Calculated properties

Compound; Case; Method; Remark; Middle edge of the pseudocubic cell [Å]
monoclinic (P21/c) Hf0.5Zr0.5O2 with N on 3.12% of the anion sites and compensating vacancies on 1.56% of the O sites; clamped to the polar phase's (001) plane at 0% biaxial strain, in its own lowest orientation, one quasi-random Hf16Zr16O61N2 cell; DFT (PBEsol); not checked against measurements; 5.239